DFT results

According to optB88-vdW, Co3CrS4 [P-43m] (+2% biaxial strain in the (001) plane) has a volume of 17.3 Å3/atom. At the r2SCAN meta-GGA level, BeCd6Te7 [R3] shows a stiffness matrix element C13 of 27.66 GPa, a stiffness matrix element C33 of 73.74 GPa, a stiffness matrix element C44 of 14.38 GPa, a Poisson's ratio from the Hill-averaged bulk and shear moduli of 0.328, an aggregate compressional wave velocity VP of 3.383 km/s and a polycrystalline transverse sound velocity of 1.710 km/s. At the r²SCAN+D3(BJ) level, Cl6InY [C2] shows a median optical transition energy E_med of 9.209 eV. At the r2SCAN meta-GGA level, Co6NiPt [C2/m] (-1.2% uniaxial strain along [100]) shows a mean density of states in a window of roughly ±0.2 eV centred on EF of 0.790 states/eV per atom, a spin polarization near the Fermi level of -68.00 % and a maximum local spin moment of 2.000 μ_B. According to r2SCAN meta-GGA, germanium diselenide [I-42d] has a directional harmonic mean hole mass ⟨1/mh*⟩⁻¹ of 0.504 mₑ. According to r2SCAN meta-GGA, AgCuPdS4 [Imma] (remark: doubtful: the average over energy may be far from the value at the Fermi level itself, and can even change the other way) has a mean density of states in a window of roughly ±0.4 eV centred on EF of 0.440 states/eV per atom. At the GW (G0W0 from r²SCAN) level, ClFH4K6 [C2/m] shows a computed minimum direct energy gap of 6.422 eV. According to BEEF-vdW, AgAl3Y4 [Pmm2] has a volume of 24.7 Å3/atom. At the HSEsol level, C2H4N4 [P21/c] (at 1 GPa) shows a computed minimum direct energy gap of 6.155 eV and a directional harmonic mean hole mass ⟨1/mh*⟩⁻¹ of 5.111 mₑ. At the r2SCAN meta-GGA level, Ag2BiIn5Ni2 [P3m1] (at 2 GPa) shows a volume of 20.6 Å3/atom. At the DD-RSH-CAM level, Ag3FO4S [P-43m] (-3.6% biaxial strain in the (001) plane) shows a computed minimum direct energy gap of 5.660 eV. At the HSE06 hybrid DFT level, AlLa2NiO6 [R-3] (spins alternating (10-11) planes) (remark: doubtful: it includes the strain energy of another functional's geometry) shows a total energy relative to the FM-initialised calculation of -474.4 meV per Ni atom. According to DFT (PBEsol), Al2PbS4 [I422] has a formation energy from the elements of -0.95 eV atom⁻¹. According to MACE-MPA-0 (machine-learned potential), CrIr9V2 [P4/mmm] has a lowest optical-branch frequency at the BZ center (negative for an imaginary mode) of 88.28 cm^-1. According to r2SCAN meta-GGA, V4C2SnPb [P-6m2] has a Hill-averaged shear modulus GH of 74.21 GPa, a modulus of elasticity (Hill average) of 189.9 GPa, a stiffness matrix element C11 of 254.7 GPa, a stiffness matrix element C12 of 113.8 GPa, a stiffness matrix element C13 of 79.71 GPa and a stiffness matrix element C33 of 241.6 GPa. At the DFT (PBEsol) level, copper scandium oxide [Fdd2] shows a formation energy from the elements of -2.17 eV atom⁻¹. At the WC level, CrLa2MgO6 [R-3] shows a mean density of states in a window of roughly ±0.2 eV centred on EF of 0.529 states/eV per atom, a spin polarization near the Fermi level of 100 % and a maximum local spin moment of 1.732 μ_B. At the optB88-vdW level, rammelsbergite (nickel diarsenide) shows a computed bandgap energy of 0.00 eV. Experiment gives it a band gap of 0.05 eV (β, rammelsbergite, marcasite type, ceramic, thermal gap, approximate, from data at 400-500 K, resistivity vs temperature). At the HSE06 hybrid DFT level, B4Ni [R-3m] (+1.6% biaxial strain in the (0001) plane) shows a volume of 7.3 Å3/atom. At the DFT (PBEsol) level, MnFe14Al [Cmmm] (+1.5% uniaxial strain along [001]) shows a mean density of states in a window of roughly ±0.4 eV centred on EF of 1.041 states/eV per atom, a spin polarization near the Fermi level of 24.65 %, a maximum local spin moment of 2.192 μ_B, a ΔE vs. the undeformed cell of 1.984 meV per atom and a σ_uniaxial (tensile > 0) of 3.986 GPa. At the r²SCAN+D3(BJ) level, Na6Si2O7 [P2/c] (-1% biaxial strain in the (001) plane) shows a computed minimum direct energy gap of 4.076 eV. At the HSE06 hybrid DFT level, N3OTaY2 [Immm] (at 5 GPa) shows an a-axis lattice constant of 3.846 angstrom, a b lattice parameter of 3.946 angstrom, a c lattice constant of 12.14 angstrom, a D_calc of 7.511 g cm⁻³, an average nearest-neighbour interatomic distance of 2.043 angstrom and a shortest bond length from Y to its first coordination sphere of 2.166 angstrom. At the PET-OMat-S (machine-learned potential) level, MgZr3C2 [P63/mmc] shows a bulk modulus B of 103 GPa. According to r2SCAN meta-GGA, Sc2SeSi [R-3m] (+3% uniaxial strain along [11-20]) has a volume of 21.0 Å3/atom.